Simulation summary

Formula, Space group, Case, Functional, Remark, E − E(P4mm) [meV per atom]
cubic PbTiO3, Pm-3m, started as Pmmm, RPBE, doubtful: it includes the strain energy of another functional's geometry, 37.96